First-principles data

Task: estimate the DFT-r2SCAN result for Ni5Au3 in Cmmm.
Answer: magnetic moment per atom 0.42 μ_B/atom

Task: estimate the r2SCAN+rVV10 result for orthorhombic Mn3NP in Cmcm (magnetic ordering: ferromagnetic).
Answer: V/N 10.8 Å3/atom

Task: estimate the SevenNet-0 (machine-learned potential) result for monoclinic NaCrHfTe4 in Cm.
Answer: Voigt–Reuss–Hill shear modulus 8.33 GPa, polycrystalline Young's modulus (Hill) 21.93 GPa, Poisson's ratio from the Hill-averaged bulk and shear moduli 0.316, longitudinal wave velocity of the polycrystalline aggregate 2.319 km s⁻¹, transverse elastic wave velocity in the polycrystal 1.203 km s⁻¹ and θ_D from elastic constants 127.0 K

Task: estimate the DFT-PBEsol result for hexagonal NaGaAsH in P6_3mc.
Answer: compression modulus 36 GPa

Task: estimate the AM05 result for A15 V3Pd in Pm-3n.
Answer: D(E) averaged from about 0.2 eV below to about 0.2 eV above E_F 1.639 states/eV per atom

Q: What does HSE12 give for cubic NbCu2 in Fd-3m?
A: The magnetic moment per atom is 0.55 μ_B/atom.

Task: estimate the DFT-PBEsol result for tetragonal Ag2AlGaSe4 in I-4.
Answer: calculated E_gap 0.65 eV

Task: estimate the SevenNet-0 (machine-learned potential) result for LaNiCuSi2 in P4/nmm (+1% biaxial strain in the (001) plane).
Answer: V/N 16.8 Å3/atom

Q: What does MACE-MPA-0 (machine-learned potential) give for defect chalcopyrite HgGa2Te4 in I-4?
A: The V/N is 33.8 Å3/atom.

Q: What does DFT-r2SCAN give for NaInTiF6 in P312?
A: The V/N is 17.0 Å3/atom.

Task: estimate the DFT (LDA) result for cubic NaAc2OsSe6 in Fm-3m (remark: doubtful: it includes the strain energy of another functional's geometry).
Answer: ΔE_f -0.89 eV atom⁻¹

Q: What does EAM (force field) give for Co3Ni5 in P4/mmm?
A: The compression modulus is 180 GPa.

Q: What does PBEsol+U give for monoclinic H8Mn3P2O12 in P2_1/c (remark: not the ground state)?
A: The V/N is 9.0 Å3/atom.

Task: estimate the mBEEF result for tetragonal BaRhIrSn2 in I-4m2 (ε_biax = +2.4% in the (100) plane).
Answer: D(E) averaged from about 0.2 eV below to about 0.2 eV above E_F 0.345 states/eV per atom

Q: What does SevenNet-l3i5 (machine-learned potential) give for trigonal Sn3Zn3Se5Te in P3m1?
A: The ΔE_f is -0.43 eV atom⁻¹.

Task: estimate the DFT-r2SCAN result for orthorhombic MgCrMn2B4 in Pmmm.
Answer: D(E) averaged from about 0.2 eV below to about 0.2 eV above E_F 0.344 states/eV per atom, Voigt–Reuss–Hill shear modulus 157.0 GPa, polycrystalline Young's modulus (Hill) 372.6 GPa, Poisson's ratio from the Hill-averaged bulk and shear moduli 0.186, longitudinal wave velocity of the polycrystalline aggregate 8.751 km s⁻¹ and transverse elastic wave velocity in the polycrystal 5.433 km s⁻¹

Q: What does r2SCAN+D3(BJ) give for rhombohedral In3Te4 in R-3m (-1.5% [0001] uniaxial strain)?
A: The V/N is 30.7 Å3/atom.

Q: What does r2SCAN+SOC give for trigonal IrCu4Ag in P3m1 (+1% [11-20] uniaxial strain) (remark: doubtful: the average over energy may be far from the value at the Fermi level itself, and can even change the other way)?
A: The D(E) averaged from about 0.2 eV below to about 0.2 eV above E_F is 0.463 states/eV per atom.

Task: estimate the DFT-r2SCAN result for LaNiO3 in R-3c.
Answer: D(E) averaged from about 0.2 eV below to about 0.2 eV above E_F 0.301 states/eV per atom

Task: estimate the r2SCAN+D3(BJ) result for Zr4Te5S3 in Cm.
Answer: D_calc 5.363 g cm⁻³, avg. NN distance r_NN 2.693 Å, length of lattice vector a 13.34 Å, b lattice parameter 7.695 Å, c-axis lattice parameter 6.636 Å and ∠(a, c) of the conventional cell 92.58 °

Q: What does r2SCAN+SOC give for Cu4In3Bi in C2/m?
A: The D(E) averaged from about 0.4 eV below to about 0.4 eV above E_F is 0.373 states/eV per atom.

Q: What does AM05 give for monoclinic Cs4BiAsO5 in Cm?
A: The calculated min. direct gap is 2.695 eV.

Q: What does DFT-r2SCAN give for orthorhombic HfZr2N in Immm (ε_biax = +0.75% in the (001) plane)?
A: The D(E) averaged from about 0.2 eV below to about 0.2 eV above E_F is 0.469 states/eV per atom, the Fermi velocity averaged over the Fermi surface is 4.086 10⁵ m/s, the energy difference ΔE with respect to the unstrained lattice is 2.057 meV atom⁻¹ and the mean in-plane stress σ_∥ (positive = tensile) is 2.530 GPa.

Q: What does MACE-MPA-0 (machine-learned potential) give for cubic Cs4MoS4 in P-43m (remark: without LO-TO splitting)?
A: The highest Γ-point phonon frequency is 318 1/cm.